First-principles data

When Al7NiRu6 [#148] is calculated with optB88-vdW, the mean density of states in a window of roughly ±0.4 eV centred on EF is 0.674 states/eV per atom.